Simulation summary

We ran PET-OMat-S (machine-learned potential) on molybdenum diboride (MoB2) [P6_3/mmc] and found that its lowest q = 0 optical phonon frequency ν_opt (minus sign if imaginary) is 116.8 cm⁻¹.
We ran DFT (PBEsol) on Cs2P2SO5 [Imm2] (-2% biaxial strain in the (001) plane) and found that its lowest q = 0 optical phonon frequency ν_opt (minus sign if imaginary) is -41.22 cm⁻¹, its mean high-frequency relative permittivity is 2.489 and its orientationally averaged refractive index in the long-wavelength limit is 1.578.
We ran DFT (r2SCAN) on NbNi2Sn [Fm-3m] and found that its lowest q = 0 optical phonon frequency ν_opt (minus sign if imaginary) is 117.2 cm⁻¹.
When ordered Ga0.5Al0.5BSb2 [Cm] is calculated with PET-MAD-S 1.6 (machine-learned potential), the lowest q = 0 optical phonon frequency ν_opt (minus sign if imaginary) is 61.08 cm⁻¹.
We ran Stillinger-Weber (force field) on Hg2Zn4S3Se3 [P3m1] (-2% uniaxial deformation along [0001]) and found that its lowest q = 0 optical phonon frequency ν_opt (minus sign if imaginary) is 32.20 cm⁻¹.
When ordered Sn0.5Ge0.5Se0.5Te0.5 [R3m] (under 1 GPa) is calculated with DFT (PBEsol), the lowest q = 0 optical phonon frequency ν_opt (minus sign if imaginary) is 67.14 cm⁻¹, the κl,avg (300 K) is 2.419 W m-1 K-1, the in-plane (⊥ c) lattice thermal conductivity at room temperature is 2.498 W m-1 K-1, the c-axis κ_lat at room temperature is 2.261 W m-1 K-1 and the directionally averaged lattice thermal conductivity at room temperature without isotope scattering is 2.453 W m-1 K-1.
When TiTeSe2S2 [P-1] (+3.6% biaxial strain in the (100) plane, other dimensions held) is calculated with rVV10, the lowest q = 0 optical phonon frequency ν_opt (minus sign if imaginary) is -121.0 cm⁻¹.
We ran MACE-MPA-0 (machine-learned potential) on AlSb [P63/mmc] (-2% biaxial strain in the (0001) plane) and found that its lowest q = 0 optical phonon frequency ν_opt (minus sign if imaginary) is 94.64 cm⁻¹.
We ran hybrid DFT (HSE06) on C15 LaCo2 and found that its lowest q = 0 optical phonon frequency ν_opt (minus sign if imaginary) is 89.49 cm⁻¹.
When NaAlTe2 [R-3m] is calculated with MACE-MPA-0 (machine-learned potential), the lowest q = 0 optical phonon frequency ν_opt (minus sign if imaginary) is 69.26 cm⁻¹.
When MgNa2SnSSe3 [Cm] (on the lattice of MgAg2SnSSe3) is calculated with DFT (PBEsol), the lowest q = 0 optical phonon frequency ν_opt (minus sign if imaginary) is 26.50 cm⁻¹.
We ran SevenNet-l3i5 (machine-learned potential) on ordered Mg0.25Zn0.25Hg0.5S [Cm] and found that its lowest q = 0 optical phonon frequency ν_opt (minus sign if imaginary) is 26.18 cm⁻¹.